Computed values

[r²SCAN with spin-orbit coupling] chalcopyrite CdSiAs2: overall proportion of VBM spin polarization along one axis from r2SCAN = 50 %, CB-edge spin splitting Δc from r2SCAN = 0.000 meV, r²SCAN linear spin-splitting constant α_CBM = 0.04 eV Å, proportion of Rashba-type spin texture at the CB edge calculated with r²SCAN = 0.00 %, valley splitting at the valence band maximum (r2SCAN) = 0.000 meV